Computed values

Task: estimate the r²SCAN+rVV10 with HSE06 band edges result for the monoclinic As₂Te₃ (001)/rhombohedral RbDyS₂ (0001) interface (remark: 4f levels left out).
Answer: barrier height for holes going from As₂Te₃ to RbDyS₂ -0.417 eV and barrier height for electrons going from RbDyS₂ to As₂Te₃ -2.89 eV

Task: estimate the r²SCAN+rVV10 result for α2-Ti₃Al (101̄0) on top of tetragonal SrGa₄ (101).
Answer: work of separation W_sep 3.13 J/m², d_min (film–substrate) 2.51 angstrom and ΔΦ (Ti₃Al relative to SrGa₄) -0.955 eV